Calculated properties

| crystal | symmetry | system | method | result |
|---|---|---|---|---|
| Cs2LiInCl6 | P-3m1 | uniaxial strain ∥ [1-100]: +0.75% | r2SCAN | lowest zone-center optical phonon frequency (negative if imaginary) 35.82 1/cm |
| antiperovskite Ca3SnO | Pm-3m | uniaxial strain ∥ [111]: -4.5% | PBEsol | lowest zone-center optical phonon frequency (negative if imaginary) 109.6 1/cm |
| CdIrNiPb | F-43m | - | r2SCAN | lowest zone-center optical phonon frequency (negative if imaginary) 68.82 1/cm |
| K2ZnZrS4 | P2/m | - | r2SCAN | lowest zone-center optical phonon frequency (negative if imaginary) -37.67 1/cm |
| Nb3VSn2 | Amm2 | at the lattice parameters of HfNb3Sn2 | PBEsol | lowest zone-center optical phonon frequency (negative if imaginary) 95.79 1/cm |
| ordered Sc0.5In0.25Al0.25N | C2/m | uniaxial ε_[100] = -2.4%, ε⊥ = 0 | r2SCAN | lowest zone-center optical phonon frequency (negative if imaginary) 167.3 1/cm |
| HfRh2Pt | P4/mmm | - | HSE12 | lowest zone-center optical phonon frequency (negative if imaginary) 127.4 1/cm |
| WMn2Pt | P4/mmm | +1.6% uniaxial strain along [110], other dimensions held | PBEsol | lowest zone-center optical phonon frequency (negative if imaginary) 108.2 1/cm |
| Sc2InN3 | P-3m1 | at 2 GPa | PBEsol | lowest zone-center optical phonon frequency (negative if imaginary) 123.1 1/cm; κl,avg (300 K) 13.68 W/mK; κL perpendicular to c at 300 K 15.33 W/mK; κL along the c axis at 300 K 10.38 W/mK; isotropic average of the lattice thermal conductivity tensor at 300 K in the absence of isotopic disorder 13.69 W/mK |
| lithium iodide | P-3m1 | uniaxial strain ∥ [1-100]: -0.5% | vdW-DF2 | lowest zone-center optical phonon frequency (negative if imaginary) 45.77 1/cm |
| VPd2Au | P4/mmm | - | PBEsol | lowest zone-center optical phonon frequency (negative if imaginary) 77.42 1/cm |
| ordered Mo0.25W0.75S2 | P-6m2 | - | r²SCAN+rVV10 | lowest zone-center optical phonon frequency (negative if imaginary) 129.5 1/cm |
| AsS2 | C2/m | at the lattice parameters of SbS2 | PBEsol+D3(BJ) | lowest zone-center optical phonon frequency (negative if imaginary) -110.8 1/cm |
| Ir2NiCuAl4 | Cmmm | - | HSE06 | lowest zone-center optical phonon frequency (negative if imaginary) 70.67 1/cm |
| Ca2Pd3In | R-3m | - | r2SCAN | lowest zone-center optical phonon frequency (negative if imaginary) 73.95 1/cm |
| Zn3Ga3Si2TaO14 | P321 | - | r2SCAN | lowest zone-center optical phonon frequency (negative if imaginary) -108.5 1/cm; ⟨ε∞⟩ 3.712; mean long-wavelength refractive index 1.927; double refraction (ne − no) 0.056 |
| BaAl2As2 | R-3m | - | PET-OMat-S (machine-learned potential) | lowest zone-center optical phonon frequency (negative if imaginary) 83.58 1/cm |
| AgBiO2 | P21/m | - | PBEsol | lowest zone-center optical phonon frequency (negative if imaginary) 62.47 1/cm; ⟨ε∞⟩ 6.632; mean long-wavelength refractive index 2.575 |
| SrCdAsI | R-3m | on the lattice of SrZnAsI | rVV10 | lowest zone-center optical phonon frequency (negative if imaginary) 31.13 1/cm |
| NaMoAl2F6 | Fm-3m | - | HISS | lowest zone-center optical phonon frequency (negative if imaginary) -130.9 1/cm |
| ordered In0.5Al0.5P | Pmmn | - | MACE-MPA-0 (machine-learned potential) | lowest zone-center optical phonon frequency (negative if imaginary) 23.01 1/cm |
| ordered Mo1.5W0.5N | Pmm2 | uniaxial strain ∥ [001]: +2% | PET-OMat-S (machine-learned potential) | lowest zone-center optical phonon frequency (negative if imaginary) 120.7 1/cm |
| Hg2GeTe4 | I-42m | - | rev-vdW-DF2 | lowest zone-center optical phonon frequency (negative if imaginary) 34.74 1/cm |
| Mg2NbRh4In | P4/mmm | - | PBEsol | lowest zone-center optical phonon frequency (negative if imaginary) 126.1 1/cm; phonon-limited basal-plane resistivity at 300 K 16.04 μΩ-cm; c-axis ρe-ph at 300 K 9.864 μΩ-cm; total EPC strength λ 0.125; 300 K electron mean free path 22.16 nm |